First-principles data

## wurtzite CdSe(10-10) [P6_3mc], slab thickness = 11.4 Å
HSE06@PBE results
electron affinity (EA): 4.42 eV
experimental value: CdSe (P63mc): electron affinity 4.95 eV (approximate value)

## TiNbCo4 [F-43m], neutral Co-on-Nb antisite, 24-atom cell
DFT-PBEsol results
remark: doubtful
D(E) averaged from about 0.4 eV below to about 0.4 eV above EF: 1.497 states/eV per atom
degree of spin polarisation around EF: -8.28 %
net μ_spin per cell: 3.314 μB
maximum atom-resolved spin moment: 0.947 μB

## monoclinic Pd7Se2(010) [P2_1/c], slab thickness = 8.0 Å
DFT-PBEsol results
calculated band gap: 0.00 eV

## 3R-MoS2 [R3m], 2D sheet, 3L
DFT (LDA) results
remark: doubtful
electron affinity (EA): 4.30 eV
experimental value: MoS2 (P63/mmc): electron affinity 4 eV